{"formula": "hexagonal niobium diboride", "xc": "PET-OMAD-S (machine-learned potential)", "C44 [GPa]": 219.7, "polycrystalline Poisson's ratio ν (Hill average)": 0.207, "longitudinal wave speed cL in a polycrystal [km/s]": 8.461, "shear sound speed (polycrystalline) [km/s]": 5.144, "Debye temperature ΘD from the average sound velocity [K]": 810.1, "measured": "Debye temperature = 701 K"}